First-principles data

Mg at the (10-11)[1-210] symmetric tilt grain boundary in hcp Ru, substituting on the most open Ru site, one solute atom per 0.66 nm² | r2SCAN (remark: this method missed its lab check) | segregation energy relative to a substitutional site in bulk Ru (negative = favorable segregation): -0.31 eV